A (001) film of Zr2N2O (about 8 Å thick (on the ordered crystal's own axes), with Se for the outermost O) was studied in GGA-PBEsol, where its E<sub>vac</sub> − E<sub>F</sub> equals 4.62 eV. Within r2SCANh, stannite Cu<sub>2</sub>CdSnS<sub>4</sub> (I-42m, tetragonal) is found to have a computed energy gap between occupied and unoccupied states of 0.910 eV.